DFT results

compound  space group  functional  result
Sc2ZrPdCu2Al3  Amm2, #38  r2SCAN  ⟨q_Bader⟩(Sc) 1.56 e; ⟨q_Bader⟩(Zr) 1.41 e; ⟨q_Bader⟩(Pd) -3.18 e; ⟨q_Bader⟩(Cu) -2.13 e; ⟨q_Bader⟩(Al) 0.97 e
Sr2CaAg  P4mm  r2SCAN  ⟨q_Bader⟩(Sr) 0.67 e; ⟨q_Bader⟩(Ca) 0.51 e; ⟨q_Bader⟩(Ag) -1.84 e